Computed values

CuSnO3 (space group R32) by DFT-PBEsol -> magnetic moment 0.20 μB/atom
Mn15Co (space group Pm-3m, no. 221) by DFT-PBE -> magnetic moment 1.06 μB/atom
FeCoPdAu (space group Pmmm), on the lattice of FeCoPdNi by DFT-PBE -> magnetic moment 1.21 μB/atom
CrTe2, atomically thin sheet, -0.8% uniaxial strain along a shortest lattice vector by DFT (LDA) -> magnetic moment 0.79 μB/atom
Fe2SnPb (space group P-6m2) by DFT-PBE -> magnetic moment 0.95 μB/atom
MnZnSe2 (space group C2/m, no. 12), -2% biaxial strain in the (001) plane by DFT (LDA) -> magnetic moment 0.00 μB/atom
MnFePt6 (space group Fm-3m, no. 225) by DFT-PBE -> magnetic moment 1.10 μB/atom
Ni3Al2 (space group P4/mmm, no. 123), +1.5% biaxial strain in the (001) plane by DFT-PBE -> magnetic moment 0.02 μB/atom
FePtPdNi (space group Pmmm, no. 47) by DFT-r2SCAN -> magnetic moment 1.26 μB/atom
Co2TiWO8 (space group Amm2) by DFT-PBE (remark: not the ground state) -> magnetic moment 0.66 μB/atom
CoCuIn2 (space group P-6m2, no. 187), at 12 GPa by SCAN -> magnetic moment 0.30 μB/atom
BeCoCrO4 (space group Pnma) by PBE+U -> magnetic moment 0.43 μB/atom